Calculated properties

At the r²SCAN molecular dynamics level, the recoil ejection of AlF2 from the surface of rearranged amorphous Al2O3 with OH, then modified by adding 1.8 HF per nm² (single trajectory, 18.77 eV kick to the whole AlF2 group along the outward normal (2 Al-O surface bonds, Al 1.68 Å below the topmost atom), 1.11 nm² cell at 0 K, fragment taken as the kicked atoms with the ligands they carried, less any lost on the way) (remark: may be off, as the trajectory didn't conserve energy well; a learned potential made the glass) shows an inward force on the departing fragment at 62.96 fs of 3.60 eV/Å, an inward force on the departing fragment at 76.46 fs of 3.44 eV/Å, an inward force on the departing fragment at 94.43 fs of 3.38 eV/Å, an inward force on the departing fragment at 141.91 fs of -1.77 eV/Å and an inward force on the departing fragment at 256.81 fs of 1.14 eV/Å.

According to r2SCAN, an O atom (bonded to 4 Zn; 3.55 Å from the defect) at interstitial H (charge +1; as a hydroxyl; nearest metals Zn at 2.2 Å, Zn at 2.4 Å, Zn at 2.5 Å, Zn at 2.6 Å and Zn at 3.0 Å) in a-InZnO (In:Zn = 1:5) (remark: such values missed their lab check; a learned potential made the glass; includes a lasting rearrangement of the glass) has a ¹⁷O quadrupole coupling C_Q (eQV_zz/h) of 2.05 MHz and an electric field gradient asymmetry parameter of 0.31.

According to r²SCAN+rVV10, the etch step (*GeH)(*Si)2Si(OH) + H2O(g) + H2O(g) → (*Si)2Si(OH)2 + *GeH2 + H2O(g) (H2O breaking the Si-Ge dimer bond, with a second H2O as the proton's relay) on Si0.5Ge0.5(100) with coadsorbed OH (on every dimer Si) and H (on every dimer Ge) in an alternating-side pattern along the row (central Si, starting bonds to O/Si/Si/Ge = 1.66/2.35/2.36/2.47 Å, dissociation of the 2.47 Å bond, 1.22 nm² per cell) (remark: one random arrangement of the alloy) has a Si-O distance at the transition state (a bond that the reaction forms) of 1.78 Å, a O-H distance at the transition state (a bond that the reaction forms) of 1.33 Å, a Ge-H distance at the transition state (a bond that the reaction forms) of 2.53 Å, a transition-state O-H bond length, shorter of the two bonds broken of 0.98 Å, a transition-state O-H bond length, longer of the two bonds broken of 1.12 Å and a silicon–germanium separation in the transition state for the bond that breaks of 3.59 Å.

At the HSE06 level, S on N's site next to a vacancy of N in wurtzite AlN (P63mc) (charge -1, spin 1/2, about C1 symmetry, nucleus: N with 4 Al at 1.84 to 1.93 Å, 4.37 Å from the atom with the most spin) shows an isotropic hyperfine parameter A_iso of ¹⁴N of 17.8 MHz, a dipolar hyperfine coupling T of ¹⁴N (A∥ = A_iso + 2T) of 1.55 MHz, a ¹⁴N NQCC of -0.43 MHz, an asymmetry parameter η of 0.51, a Voronoi spin population of the atom of 0.037 electrons and a local s-channel spin population (PAW-sphere projection) of 0.006 electrons.

According to LAK on r²SCAN geometries, wurtzite CdSe (P63mc) with In on 2.78% of the Cd sites (4.9×10²⁰ cm⁻³) (periodic array of neutral dopants, at the undoped r2SCAN+rVV10 lattice, no spin-orbit coupling) (remark: not checked against measurements) has a shift of the valence band maximum on doping, referenced to the host atomic cores of -0.030 eV, a Bloch character retained by the valence band edge of 97 %, a percentage contribution of indium to the valence band maximum (VBM) of 0.1 %, a change in CBM energy due to doping, with the host atom cores as reference of -0.095 eV, a conduction-band-edge spectral weight after doping of 97 % and a percentage contribution of indium to the conduction band minimum (CBM) of 5.3 %.

At the optB88-vdW//rev-vdW-DF2 level, CH3CHOH adsorbed on an Ir(111) slab already carrying 2.5 Me-amd per nm² (1.61 nm² cell, Me-amd: N,N'-dimethylacetamidinate) (remark: the same calculation in rev-vdW-DF2 missed its lab check on clean surfaces) shows a ΔE_form with CH4, H2O and H2 gases as the energy reference of 1.23 eV.

At the PBE0-D3(BJ)//ωB97X-D3(BJ) level, the gas-phase dissociative ionization YCl3(thf) + e⁻ → YCl3 + C4H8O⁺ + 2 e⁻ (thf: tetrahydrofuran) (remark: not checked against measurements) shows a thermochemical threshold at 0 K of 10.60 eV.

At the HSE06 level, the C_Si defect in beta-Si3N4 (μ_tot(q = -2) = 0 μB, μ_tot(q = -3) = 1 μB) (remark: one charge is never the lowest (negative U); such energies were too low in their lab check) shows a vertical absorption energy for exciting an electron from the defect at charge -3 to the conduction band of 2.11 eV and a vertical PL energy, valence band hole captured by the defect at q = -3 of 3.65 eV.